Calculated properties

Al₃Ga₂Sc₂ (C2/m, No. 12) by r2SCAN -> magnitude of CQ(Ga) 16.2 MHz, highest NQR transition frequency for Ga 8.11 MHz
Ga₄Ti₂Er (I4/mmm, No. 139) by r2SCAN -> magnitude of CQ(Ga) 27.5 MHz, highest NQR transition frequency for Ga 14.1 MHz